| compound | space group | case | theory | remark | result |
|---|---|---|---|---|---|
| GaB₂P₃ | Cm, no. 8 | substitutional Sn impurity at the P site (site 2 of 6), site fraction 1/12 | LDA | - | calculated gap between filled and empty levels 0.000 eV |
| CuSiO₃ | Pmma, no. 51 | - | GW (G0W0@HSE06) | not the ground state | calculated gap between filled and empty levels 6.162 eV |
| LaAsS | Pnma | - | HISS | - | calculated gap between filled and empty levels 0.071 eV |
| HfSnSSe₃ | P2/m, no. 10 | substitutional Sb impurity at the Sn site (next to 2 S and 4 Se), site fraction 1/4 | r2SCAN-L | - | calculated gap between filled and empty levels 0.000 eV |
| H₃CuZnO₃Cl | P2₁/m, no. 11 | neutral O-site vacancy (site 1 of 2), 36-site supercell | HSE | - | calculated gap between filled and empty levels 2.275 eV; net spin moment of the cell 2 μB; largest spin moment on one atom 0.761 μB |
| AgHg₂GaSe₄ | I4̄2m, no. 121 | substitutional In impurity at the Hg site, site fraction 1/8 | revTPSS | - | calculated gap between filled and empty levels 0.000 eV |
| Sr3SiCl2 | C2/m | - | SCAN+rVV10 | - | calculated gap between filled and empty levels 0.173 eV |
| MgLa2PtO6 | P21/c | Cu substituting for Mg, 1 in 4 | r²SCAN | - | calculated gap between filled and empty levels 0.173 eV |
| ordered In₀.₈Al₀.₂P₀.₄Sb₀.₆ | P1, no. 1 | - | SOGGA11 | - | calculated gap between filled and empty levels 0.000 eV |
| In5Al2Sb7 | P1 | neutral In vacancy (site 3 of 3), 42-atom cell | AM05 | - | calculated gap between filled and empty levels 0.000 eV |
| CuBC₄N₄ | P4̄3m, no. 215 | substitutional Ga impurity at the N site, site fraction 1/16 | PBEsol+SOC | - | calculated gap between filled and empty levels 1.266 eV |
| ordered Ga₀.₂₅Al₀.₇₅As₀.₅Sb₀.₅ | R3m, no. 160 | neutral antisite Ga on the Sb sublattice (next to 3 Al and 1 Ga), 32-site supercell | GGA-PBEsol | - | calculated gap between filled and empty levels 0.000 eV |
| KAsSe2 | Cc | Cl substituting for Se (site 2 of 4), 1 in 16 | HSE | - | calculated gap between filled and empty levels 1.048 eV; net spin moment of the cell 1 μB; largest spin moment on one atom 0.250 μB |
| In₂GaAs₃ | R3, no. 146 | substitutional Fe impurity at the Ga site (site 1 of 2), site fraction 1/4 | GGA-PBEsol | doubtful: the moment doesn't fit the electron count, so bands are partly filled on this k-mesh | calculated gap between filled and empty levels 0.000 eV |
| TiAgF₆ | P1̄, no. 2 | - | PBE0 | - | calculated gap between filled and empty levels 3.329 eV; largest spin moment on one atom 0.705 μB |
| InAlO₃ | R3, no. 146 | substitutional Zn impurity at the Al site (site 2 of 2), site fraction 1/8 | PBE0 | doubtful: the result may have an error that comes from the set-up or the analysis | calculated gap between filled and empty levels 0.000 eV |